Crystal, Space group, System, Theory, Result
Ba4Bi2S, C2/m, "(110) surface, 8.9 Å film", HSE06 hybrid DFT, VBM depth below vacuum 3.09 eV
MgCu2Se2, -, "(11-20) film, about 8 Å thick (on the ordered crystal's own axes), with S for the outermost Se", GGA-PBEsol, "calculated direct gap Eg,dir 0.847 eV"
In₂GaPAs₂, "Pm, No. 6", -, HSE06 hybrid DFT, calculated largest Eg near the Fermi energy 0.616 eV; calculated energy gap between occupied and unoccupied states 0.616 eV
scandium digermanide, "C2/c, No. 15", "Si_Ge (site 2 of 3), 1 in every 32 substituted", r2SCAN meta-GGA, a 5.398 Å; unit-cell parameter b 5.396 Å; lattice parameter c 15.35 Å; average nearest-neighbor distance at the 8-coordinate dopant site 2.782 Å; relative change in volume per atom -0.268 %
W₆Mo(100) slab, "Fmmm, No. 69", 7.9 Å thick, HSE06 hybrid DFT, mean density of states in a window of roughly ±0.2 eV centred on EF 0.639 states/eV per atom
CaSnF6, Fm-3m, -, BEEF-vdW, calculated largest Eg near the Fermi energy 5.665 eV; calculated energy gap between occupied and unoccupied states 5.665 eV
Fe₄Co₅, "I4/mmm, No. 139", "Al_Fe, 1 in every 12 substituted", r2SCAN meta-GGA, a 8.506 Å; lattice parameter c 2.833 Å; average nearest-neighbor distance at the 8-coordinate dopant site 2.491 Å; relative change in volume per atom 0.132 %
Ir4Ni5, I4/mmm, "neutral Ir vacancy, 27-atom cell", HSE06 hybrid DFT, mean density of states in a window of roughly ±0.4 eV centred on EF 0.837 states/eV per atom
Al₂In₂AsSb₃, "C2, No. 5", -, OFR2, calculated Eg 0.70 eV
NbV₄W₅(110) slab, "P4/mmm, No. 123", 8.7 Å thick, r2SCAN meta-GGA, work function φ 4.82 eV
CsAgF₃, "I4/mcm, No. 140", "O_F (5-fold site), dopant: O, 16.7%", GGA-PBEsol, mean density of states in a window of roughly ±0.4 eV centred on EF 0.612 states/eV per atom
Ba₂Au₃CuAs₄, "C222, No. 21", "Ag_Au (5-fold site), 1 in every 9 substituted", r2SCAN meta-GGA, ΔE_sub 0.33 eV
ZrCuSn(11-20) slab, "P-6m2, No. 187", 8.8 Å thick, DFT-LDA, mean density of states in a window of roughly ±0.2 eV centred on EF 0.610 states/eV per atom
stannite AZTS, -, "Ru_Sn, 1 in every 4 substituted", SOGGA11, calculated energy gap between occupied and unoccupied states 0.000 eV
Ru₄Co₃Ir₅, "C2, No. 5", -, TM, net magnetic moment μ 0.22 μB per atom
InGaTe2, I4/mcm, "(101) surface, 13.0 Å film", r2SCAN meta-GGA, VBM depth below vacuum 4.24 eV